With PBE against the same mixture, we obtain for triclinic TaNbS2Cl6 (space group P-1, no. 2) (compare: mixture) a PBE energy relative to the mixture of competing phases of 38 meV atom⁻¹. Calculations on tetragonal CuAlI4 (space group I-4, no. 82) with HSE06 yield a calculated VBM–CBM gap of 3.84 eV. Calculations on Ca2CrOsO6 (space group P21/c) with r2SCAN yield an enthalpy of formation of -2.44 eV atom⁻¹. Calculations on triclinic FeZrF6 (space group P-1, no. 2) with a test of r2SCAN+U's magnetic order (no splitting calculated) yield a mean altermagnetic spin-splitting energy calculated with the HSE06 hybrid functional of 0.000 eV. With r2SCAN+rVV10, we obtain for monoclinic Cu5Sn2Te7 (space group C2, no. 5) an enthalpy of formation of -0.16 eV atom⁻¹. Calculations on TcO(SO4) (space group C2/c) with a test of r2SCAN's magnetic order (no splitting calculated) yield a mean altermagnetic spin-splitting energy calculated with the HSE06 hybrid functional of 0.000 eV. Calculations on brownmillerite tetracalcium aluminoferrite with r2SCAN yield a max. atomic moment of 3.76 Bohr magnetons, a magnetization of 0.00 T and an energy of the lowest non-ferromagnetic order relative to the ferromagnetic state of -227 meV per magnetic atom. Calculations on K3SbS2F4 (space group C2) with r2SCAN yield a net magnetization of 0.00 μ_B/atom.